At the HSE06 on r²SCAN geometries level, a Ga atom (bonded to 4 O at 1.77 to 1.89 Å) in amorphous In-Ga-Zn oxide (In:Ga:Zn = 1:3:6) (defect-free, quenched sample 6) (remark: such values missed their lab check; a learned potential made the glass) shows a nuclear quadrupole coupling constant C_Q of ⁷¹Ga of -20.4 MHz.

According to PBEsol ΔSCF on HSE06 geometries, a Ge atom (bonded to 2 Si at 2.35 Å, 1 P at 2.35 Å and 1 Ge at 2.45 Å; bonded to the added P; 1.8 Å into the Si0.75Ge0.25 from the Si0.75Ge0.25/SiO2 interface at the channel's lower face) at a Si dangling bond (backed by two Ge and one Si) with P in place of the Si (charge 0; 0.5 Å into the Si0.75Ge0.25 from the Si0.75Ge0.25/SiO2 interface at the channel's lower face) in a stack of HfO2/SiO2 on Si0.75Ge0.25(001) pseudomorphically strained to Si (remark: atoms' shifts narrowly missed their lab check; one small model of the interface; the alloy is an ordered stand-in) has a Ge 2p BE shift vs. the same atom without the defect of 0.24 eV, an initial-state contribution to the Ge 2p core-level shift relative to the same atom without the defect of 0.22 eV and a screening part of the defect-induced Ge 2p core-level shift (same atom, with vs. without the defect) of 0.02 eV.